Simulation summary

α-Al2O3 in R-3c, Mg on Al's site next to interstitial Cu, charge -1, spin 1/2, about C3 symmetry, nucleus: Al with 3 O at 1.79 Å and 1 Cu at 2.12 Å, with the most spin / DD-PBE0 on HSE06 geometries (remark: this charge is never the stable one; the isotropic part lacks core polarization) / ²⁷Al isotropic hyperfine coupling constant: 1314 MHz / ²⁷Al dipolar hyperfine coupling b (A<sub>∥</sub> = a<sub>iso</sub> + 2b): 37.2 MHz
2H-AlN, B–vacancy complex (B<sub>Al</sub>–V<sub>N</sub>), charge +2, spin 1/2, about Cs symmetry, nucleus: Al with 4 N at 1.88 to 1.98 Å, 3.09 Å from the atom with the most spin / DFT-HSE06 (remark: the isotropic part lacks core polarization) / ²⁷Al isotropic hyperfine coupling constant: 6.80 MHz / ²⁷Al dipolar hyperfine coupling b (A<sub>∥</sub> = a<sub>iso</sub> + 2b): 0.35 MHz